formula & system & method & remark & bond length Cl-In [Å] & height above the adsorbate-free surface's top heavy atom [Å] \\
\hline
bare a-InGaZnO$_4$ & Cl atom (bonded to In) of intact adsorbed InCl3, θ = 0.86 nm⁻² & r²SCAN+rVV10 & one small patch, and a learned potential made the glass & 2.34 & 1.2 \\
β-Si3N4(0001) with 6.0 NH2 and 6.0 NH per nm² & Cl atom (bonded to In; one of 3 alike) of intact adsorbed InCl3, coverage 0.67 per nm² & r²SCAN+rVV10 & - & 2.36 & 2.7 \\
bare CoSi2(111), ending in a Si-Co-Si trilayer & Cl atom (in Cl2In; bonded to In) of reacted InCl3 (split into Cl2In (on Co and Si) and Cl (on Co and Si)), coverage 0.91 per nm² & r²SCAN+rVV10 & other products may be lower & 2.30 & 4.1 \\